Relaxed structures from a DFT study of these cases:
- bulk polar (Pca21) Hf0.5Zr0.5O2; ordered alloy, stress-free
- bulk hcp Ru; stress-free
- a shorted capacitor of polar (Pca21) Hf0.5Zr0.5O2 (001) between Ru(0001) electrodes; 8 cation planes thick, ordered alloy, hcp Ru strained to fit the film, abrupt single-domain model

They can include metastable forms, forms that only their symmetry keeps from distorting, and reference structures, such as a clean host or a free molecule. Many lattices were held, and may come from another functional. Learned potentials proposed many of the starting structures, and made any amorphous part.

A periodic stack of film and electrode (24 Hf, 96 O, 78 Ru and 24 Zr atoms), relaxed in r2SCAN+rVV10 with its third lattice vector free:
222
Lattice="5.2469 5.0351 0 -5.2423 10.0702 0 -0.8401 -3.0795 33.791" pbc="T T T"
Zr -2.752 7.656 0.002
Hf -0.115 9.842 0.009
Hf -0.158 14.866 0.016
O -1.806 5.903 0.507
O 0.75 1.478 0.647
O -1.854 10.921 0.574
O 3.393 5.906 0.677
O 0.761 11.577 0.654
O -1.209 3.513 1.02
O 0.765 6.516 0.988
O 1.42 3.933 1.153
O -3.857 8.961 1.239
O -1.206 8.558 1.311
O 1.362 8.917 1.255
O -1.211 13.55 1.255
Hf 0.147 2.548 2.399
Zr -2.418 4.934 2.421
Zr 2.787 4.939 2.507
Zr -2.448 9.977 2.507
Hf 0.193 12.614 2.502
Hf 0.183 7.64 2.632
O -3.274 6.638 3.13
O -3.314 11.688 3.135
O -0.675 0.873 3.182
O -0.714 5.921 3.215
O -0.679 10.939 3.195
O 1.944 6.625 3.278
O -1.387 3.542 3.66
O 1.195 3.936 3.696
O -4.017 8.975 3.749
O 3.86 3.56 3.754
O -1.382 8.61 3.801
O 1.255 9.035 3.783
Hf -0.166 -0.128 5.024
Zr 2.448 2.575 5.013
Hf -0.157 4.917 4.998
Zr -2.781 7.604 5.045
Zr 2.482 7.626 5.051
Hf -0.162 9.955 5.057
O 0.69 1.583 5.707
O -1.926 5.881 5.694
O 3.333 5.893 5.704
O 0.68 6.636 5.703
O -1.932 10.925 5.683
O 0.687 11.672 5.698
O 4.03 3.539 6.283
O -1.199 3.55 6.255
O 1.392 3.959 6.257
O -1.218 8.578 6.303
O -3.859 8.99 6.283
O 1.385 8.993 6.302
Hf 0.182 2.583 7.541
Zr -2.439 4.938 7.563
Zr 2.806 4.924 7.556
Hf 0.182 7.623 7.56
Zr -2.446 9.962 7.565
Hf 0.178 12.661 7.557
O -0.665 0.873 8.233
O 1.948 1.627 8.202
O -0.661 5.907 8.234
O -3.289 6.668 8.19
O 1.954 6.66 8.197
O -0.661 10.936 8.219
O -1.362 3.542 8.798
O 3.88 3.543 8.813
O 1.233 3.96 8.807
O -1.363 8.584 8.819
O -4.009 8.998 8.814
O 1.237 8.996 8.823
Hf -0.165 -0.124 10.08
Zr 2.454 2.566 10.084
Hf -0.167 4.908 10.076
Zr -2.779 7.616 10.09
Zr 2.467 7.609 10.076
Hf -0.164 9.945 10.084
O 0.663 1.606 10.739
O -1.949 5.854 10.691
O 3.295 5.858 10.712
O 0.687 6.627 10.743
O -1.949 10.894 10.7
O 0.674 11.686 10.71
O -1.226 3.529 11.344
O 4.02 3.529 11.344
O 1.365 3.951 11.348
O -1.217 8.559 11.344
O -3.864 9.004 11.342
O 1.382 8.983 11.345
Hf 0.181 2.582 12.606
Zr -2.441 4.933 12.597
Zr 2.785 4.913 12.589
Hf 0.2 7.607 12.596
Zr -2.419 9.967 12.618
Hf 0.199 12.646 12.579
O -3.232 6.72 13.137
O -0.586 10.868 13.133
O -0.665 0.831 13.216
O 1.971 1.662 13.175
O -0.617 5.835 13.179
O 1.988 6.664 13.244
O -1.357 3.508 13.892
O 3.883 3.527 13.882
O 1.251 3.958 13.922
O -1.311 8.53 13.869
O -3.981 9.012 13.862
O 1.27 9.011 13.872
Hf -0.187 -0.13 15.055
Zr 2.453 2.548 15.134
Hf -0.238 4.921 15.089
Zr -2.808 7.639 15.099
Zr 2.434 7.636 15.145
Hf -0.156 9.947 15.077
O -2.014 10.766 15.372
O -2.064 5.797 15.511
O 0.588 11.793 15.509
O 0.547 1.689 15.596
O 0.601 6.69 15.59
O 3.355 5.93 15.832
O 3.987 3.617 16.421
O -1.309 8.552 16.419
O 1.286 8.991 16.438
O -3.961 9.114 16.431
O -1.328 3.527 16.507
O 1.225 4.095 16.476
O 2.243 1.946 17.331
Hf 0.245 2.595 17.476
Hf 0.103 7.523 17.535
Hf -5.069 7.588 17.504
Zr -2.398 10.048 17.479
Zr 2.719 4.943 17.591
Zr -2.557 5.039 17.567
O -0.448 10.739 17.731
O -3.135 6.978 17.792
O -0.676 5.706 17.895
O 1.917 6.757 17.971
Ru 2.801 2.423 19.246
Ru 0.506 1.281 20.021
Ru -0.972 5.531 20.034
Ru -3.105 7.105 19.974
Ru -0.325 10.912 19.967
Ru -1.444 2.868 20.097
Ru 0.969 3.938 20.114
Ru -3.529 4.336 20.092
Ru 1.426 6.756 20.063
Ru -0.677 8.286 20.115
Ru -5.147 8.674 20.051
Ru -2.788 9.728 20.116
Ru 3.427 5.185 20.156
O 2.982 2.469 21.185
Ru -2.608 5.64 22.107
Ru -4.642 7.182 22.081
Ru -3.002 2.936 22.201
Ru -0.593 4.095 22.153
Ru 1.831 5.252 22.192
Ru -0.172 6.817 22.167
Ru -2.225 8.32 22.191
Ru 0.223 9.518 22.187
Ru -1.79 10.962 22.224
Ru 1.009 -0.181 22.256
Ru -0.981 1.401 22.264
Ru 1.357 2.521 22.268
Ru 3.912 3.797 22.285
Ru 0.121 -1.457 24.35
Ru -3.521 4.378 24.317
Ru -1.102 5.547 24.321
Ru 1.31 6.681 24.342
Ru -3.145 7.049 24.325
Ru -0.691 8.236 24.33
Ru -0.289 10.956 24.34
Ru 0.507 1.256 24.384
Ru 2.929 2.423 24.379
Ru -1.506 2.83 24.36
Ru 0.907 3.991 24.365
Ru 3.325 5.152 24.363
Ru -2.72 9.769 24.354
Ru 1.004 -0.197 26.533
Ru -1.01 1.367 26.509
Ru 1.421 2.534 26.525
Ru -3.019 2.919 26.512
Ru 3.832 3.686 26.498
Ru -0.607 4.08 26.49
Ru 1.815 5.239 26.53
Ru -2.625 5.623 26.486
Ru -0.202 6.793 26.506
Ru -4.643 7.167 26.532
Ru -2.229 8.314 26.492
Ru 0.203 9.494 26.493
Ru -1.814 11.034 26.498
Ru 0.501 1.254 28.622
Ru -1.122 5.511 28.648
Ru 1.313 6.69 28.643
Ru -0.308 10.917 28.646
Ru 0.079 -1.478 28.688
Ru -1.935 0.067 28.685
Ru 2.93 2.41 28.665
Ru -1.539 2.778 28.668
Ru 0.902 3.96 28.675
Ru -3.555 4.328 28.676
Ru -3.15 7.063 28.681
Ru -0.724 8.224 28.668
Ru -2.742 9.728 28.652
Ru -1.474 -1.42 30.729
Ru 0.957 -0.28 30.737
Ru -1.044 1.28 30.739
Ru 1.395 2.564 30.718
Ru -3.036 2.867 30.722
Ru -0.624 4.016 30.693
Ru -2.59 5.609 30.688
Ru -0.196 6.775 30.726
Ru -2.269 8.287 30.724
Ru -1.91 10.987 30.68
Ru 1.806 5.264 30.774
Ru -4.693 7.079 30.826
Ru 0.198 9.476 30.82
O -0.057 0.402 32.472
O 0.37 3.084 32.454
O -4.926 5.73 32.506
O 0.561 5.923 32.533
O 2.838 0.746 32.627
O -2.193 5.515 32.655
Zr 1.622 -0.527 33.718
Hf -0.853 1.879 33.744
Zr 1.453 4.391 33.768
